First-principles data

B2GP-PLYP-D3(BJ)//ωB97X-D3(BJ) run on the gas-phase dissociative ionization e⁻ + GeCl2(OH2) → GeCl(OH2)⁺ + Cl + 2 e⁻ (remark: not checked against measurements) finished: reaction threshold energy from thermochemistry at 0 K = 10.53 eV